Formula, Symmetry, System, Method, Remark, Result
Ti2CrPt9, "P4/mmm, No. 123", "biaxial ε∥ = -2%, (110) plane", GGA-PBEsol, -, calculated band gap Eg 0.00 eV
GaB2NP2, "P3m1, No. 156", -, HSE, -, formation energy per atom -0.49 eV per atom
Hf6MoCo5, Immm, -, r²SCAN, -, total magnetic moment per atom 0.29 μB per atom
Ti2I5Br, Amm2, +2% biaxial strain in the (001) plane, HSE06+D3, -, longest Br bond length in the first coordination shell 2.517 Å; strain perpendicular to the (001) plane -0.829 %
GeAsSe, "Pnna, No. 52", -, r2SCAN+rVV10, doubtful, directional harmonic mean hole mass ⟨1/mh*⟩⁻¹ 0.767 m0
Rb2PbTe2, "Ibam, No. 72", -, r²SCAN, -, directional harmonic mean hole mass ⟨1/mh*⟩⁻¹ 1.638 m0
Li3BiTe4, I4/mmm, -, LDA, -, mean density of states in a window of roughly ±0.2 eV centred on EF 0.915 states/eV per atom
Sn2GeZnS4, "Pm, No. 6", -, TPSSh, -, calculated Eg (direct) 1.292 eV
Fe3RhSi4, "R3, No. 146", -, r²SCAN, doubtful, modulus of rigidity (Hill average) 69.44 GPa; VRH Young's modulus 187.5 GPa; elastic stiffness coefficient c11 306.6 GPa; elastic stiffness coefficient c12 187.5 GPa; elastic stiffness coefficient c13 127.6 GPa; elastic stiffness coefficient c33 374.8 GPa
NbMoS4, "R3m, No. 160", -, rev-vdW-DF2, -, mean atomic volume 18.3 Å3/atom
neptunium monophosphide, "P63/mmc, No. 194", -, GGA-PBEsol, -, lowest optical phonon frequency at Γ (imaginary shown as negative) 84.38 cm^-1
Cs2BaO2, "P-1, No. 2", -, GGA-PBEsol, -, formation energy per atom -1.61 eV per atom
Nb4Co3Ni3Ga2, "Pm, No. 6", -, rMS-RPBEl, -, calculated band gap Eg 0.00 eV
Pd2InSn, "Pmmm, No. 47", -, TPSS, -, mean density of states in a window of roughly ±0.4 eV centred on EF 0.411 states/eV per atom
MgAl2TiO6, "P-3m1, No. 164", at the lattice parameters of MgAl2ZrO6, r²SCAN, -, mean nearest-neighbour distance 1.907 Å; ⟨d⟩ from the Ti site to its 6 NNs 2.054 Å
TaWV2Se8, Imm2, spins ferromagnetic, r2SCAN+D3(BJ), -, formation energy per atom -0.80 eV per atom
Na3MoO4, "I-42m, No. 121", -, r²SCAN, -, calculated band gap Eg 1.04 eV
TaZrCoSi2, "C2/m, No. 12", -, r²SCAN, -, mean density of states in a window of roughly ±0.2 eV centred on EF 0.433 states/eV per atom
Ni2AuCuIn8, "P422, No. 89", +1.5% [001]/[110] shear strain, GGA-PBEsol, -, mean density of states in a window of roughly ±0.4 eV centred on EF 0.421 states/eV per atom; strain energy 0.243 meV per atom; τ 0.255 GPa
Fe4Pt3Ni, "C2/m, No. 12", -, GGA-PBEsol, -, formation energy per atom -0.16 eV per atom
BaTiS4, "C2/c, No. 15", "biaxial ε∥ = -2%, (100) plane", r²SCAN, doubtful, directional harmonic mean hole mass ⟨1/mh*⟩⁻¹ 1.061 m0
ZnSnSSe, "P63mc, No. 186", -, HSE, -, calculated band gap Eg 1.26 eV
K2SI3Br3, "Fmm2, No. 42", "under biaxial strain of +2.4% in the (001) plane, other dimensions fixed", rMS-RPBEl, -, electron effective mass 0.37 m0
ordered Sr0.5Ca0.5Se2, "Cmmm, No. 65", -, HSE, -, mean density of states in a window of roughly ±0.4 eV centred on EF 0.272 states/eV per atom